First-principles data

Within PET-OMat-S (machine-learned potential), rhombohedral Al2 As4 Bi1 Ga3 (space group R3m) is found to have a lowest optical phonon frequency at Γ (imaginary shown as negative) of 29.08 cm⁻¹.
wurtzite AlN (space group P63mc) (+2.4% biaxial strain in the (11-20) plane, other dimensions held) was studied in PBE+D3, where its lowest optical phonon frequency at Γ (imaginary shown as negative) equals 233.2 cm⁻¹.
trigonal Nb1 O6 Ta2 (space group P-3m1) (+2.4% biaxial (0001) strain at constant perpendicular cell length) was studied in DFT-PBE, where its lowest optical phonon frequency at Γ (imaginary shown as negative) equals -184.1 cm⁻¹.
orthorhombic Hf1 N3 Nb1 Zr1 (space group Imm2) was studied in PET-MAD-S 1.6 (machine-learned potential), where its lowest optical phonon frequency at Γ (imaginary shown as negative) equals 40.49 cm⁻¹.